Simulation summary

When a Ga atom (with a share of the trapped electrons; neighbours O at 1.87, 1.92 and 1.93 Å; nearest metal Zn at 2.34 Å; 3.14 Å from the defect) at interstitial H (charge -1; as a hydroxyl; nearest metals In at 2.5 Å, Ga at 2.6 Å, In at 2.8 Å, In at 2.8 Å and Zn at 2.9 Å) in InGaZnO₄ (amorphous, low density, 5.53 g/cm³) is calculated with DFT (r2SCAN) (remark: a learned potential made the glass; it may ionize in a larger cell; metals trap two of the electrons, and in HSE06 such forms are almost never as stable as charge +1), the change in s-orbital occupation in the atomic sphere relative to the same atom in the defect-free structure is 0.12.